Crystal & Symmetry & Case & lab value & Theory & Remark & Incompressibility [GPa] \\
\hline
In$_5$PtHf & P4/mmm & - & - & HSE06 & - & 89 \\
Sc$_2$MgSiO$_6$ & R$\bar{3}$ & - & - & MACE-MPA-0 (machine-learned potential) & - & 142 \\
Y3CuO & P4/mbm & - & - & MACE-MPA-0 (machine-learned potential) & - & 76 \\
Fe$_2$V & I4/mmm & - & - & SevenNet-0 (machine-learned potential) & - & 209 \\
CrNiSn & F-43m & - & - & PET-OMat-S (machine-learned potential) & not the ground state & 75 \\
In$_3$MgCa$_4$ & R$\bar{3}$m & - & - & PET-OMat-S (machine-learned potential) & - & 32 \\
Ni$_2$PdTa$_3$ & P4/mmm & - & - & MACE-MPA-0 (machine-learned potential) & - & 199 \\
Pt$_3$Co$_4$Ni$_3$ & P3m1 & - & - & MACE-MPA-0 (machine-learned potential) & - & 215 \\
Li$_4$La$_4$SiGe$_3$ & C2 & with the lattice vectors of La$_4$Zn$_4$SiGe$_3$ & - & PET-MAD-S 1.6 (machine-learned potential) & - & 50 \\
AlPS$_2$Se$_2$ & P1 & - & - & r2SCAN & - & 24 \\
NbGaF$_8$ & Cmmm & - & - & PET-MAD-S 1.6+D3(BJ) (machine-learned potential) & - & 41 \\
Hg3STe2 & Imm2 & on the lattice of Cd3STe2 & - & r2SCAN & - & 48 \\
BiLa$_4$Mg$_4$As$_3$O$_2$ & Amm2 & with the lattice vectors of Mg$_4$La$_4$BiSb$_3$O$_2$ & - & PBEsol & - & 49 \\
anatase-type SnO2 & I41/amd & - & SnO2 (rutile, P42/mnm): bulk modulus = 218 GPa (K' assumed 7) & SG4 & - & 151 \\
LiNbIrTl & F-43m & - & - & PBEsol & - & 167 \\
AlHgCsCl$_6$ & P312 & - & - & HSE06 & - & 17 \\
Bi$_2$AuCuBa$_4$ & P4/mmm & - & - & PET-OMat-S (machine-learned potential) & - & 27 \\
HfWB2 & Amm2 & - & - & PET-OMat-S (machine-learned potential) & - & 256 \\
Nb2W2CN2 & Imm2 & - & - & SevenNet-0 (machine-learned potential) & - & 301 \\
In$_3$NaSb$_2$Te$_2$ & P$\bar{4}$m2 & - & - & PET-MAD-S 1.6 (machine-learned potential) & - & 31 \\
Zr$_2$Hf$_2$CN$_3$ & R$\bar{3}$m & - & - & PET-MAD-S 1.6 (machine-learned potential) & - & 204 \\
Al$_5$CoFe$_4$ & P4/mmm & - & - & MACE-MPA-0 (machine-learned potential) & - & 155 \\
W2RuPt2Si4 & P3m1 & - & - & r2SCAN & - & 197 \\
Hf3Co4Al & R-3m & - & - & r2SCAN & - & 164 \\